1. MoS3TeV (P-6m2, hexagonal), neutral vacancy on the sulfur sublattice (v_S) (site 3 of 3), 36-atom cell, from the pure elements: r2SCAN (remark: doubtful: it includes the strain energy of another functional's geometry) formation enthalpy 1.26 eV